Simulation summary

crystal & symmetry & case & functional & remark & result \\
\hline
MgZnCd2Te4 & Cm & +3% biaxial strain in the (010) plane, other dimensions held & PBEsol & - & elastic strain energy 16.36 meV/atom; mean in-plane stress σ$_∥$ (positive = tensile) 2.539 GPa \\
ordered In$_{0.5}$Al$_{0.5}$N & R3m & (10$\bar{1}$0) in-plane biaxial strain of +0.8% & r2SCAN & - & unit-cell edge length a 3.294 Å; unit cell dimension c 16.56 Å; D$_{calc}$ 5.401 g/cm3; mean NN distance 1.954 Å; minimum distance from N to its nearest neighbors 1.863 Å; distance from nitrogen to the furthest atom in its first coordination sphere 2.194 Å \\
ZnFe$_3$ & Pm$\bar{3}$m & - & r2SCAN & - & D$_{calc}$ 7.995 g/cm3; mean NN distance 2.576 Å; unit-cell edge length a 3.644 Å; mean distance between the zinc site and the 12 closest atoms 2.576 Å \\
AgPd$_2$Sc$_3$ & P4/mmm & - & MACE-MPA-0 (machine-learned potential) & - & lowest zone-centre optic mode frequency (negative when imaginary) 65.63 cm^-1 \\
InScS$_2$ & R3m & - & PBEsol & - & ΔH$_f$ -1.35 eV/atom \\
Ru$_2$VTi & P4/mmm & - & PBEsol & - & Hill shear modulus 107.3 GPa; E$_{Hill}$ 282.4 GPa; frequency of the highest optical mode at Γ in the computed cell 312.2 cm^-1; mixing enthalpy with respect to Pm$\bar{3}$m VRu and Pm$\bar{3}$m TiRu 7.347 meV/atom; Poisson's ratio (Voigt–Reuss–Hill average) 0.315; polycrystalline P-wave velocity 6.580 km s⁻¹ \\
GaAlSb2 & C2/m & - & r2SCAN & doubtful: the gap is so narrow that the bands may be inverted & electron effective mass m* 0.17 mₑ \\
Ni$_2$VIn$_3$Se$_6$ & P$\bar{6}$2m & - & PBEsol & doubtful: the cell and its end members may not have kept one structure & mixing enthalpy with respect to P$\bar{6}$m2 InVSe$_2$ and P$\bar{6}$m2 InNiSe$_2$ 38.87 meV/atom \\
InBrI$_2$ & Cm & - & rVV10 & - & ΔH$_f$ -0.87 eV/atom \\
RuNbWV & F$\bar{4}$3m & - & PET-OMAD-S (machine-learned potential) & - & polycrystalline P-wave velocity 5.546 km s⁻¹; polycrystalline shear wave velocity 2.873 km s⁻¹; θ$_D$ from elastic constants 390.0 K \\
AlB3SbAs3 & Pm & - & PET-OMat-S (machine-learned potential) & - & cell volume per atom 17.3 Å^3/atom \\
Sn$_2$Co$_2$Si & P$\bar{3}$m1 & - & r2SCAN & - & D$_{calc}$ 7.352 g/cm3; mean NN distance 2.442 Å; unit-cell edge length a 3.848 Å; mean distance between the tin site and the 11 closest atoms 3.079 Å \\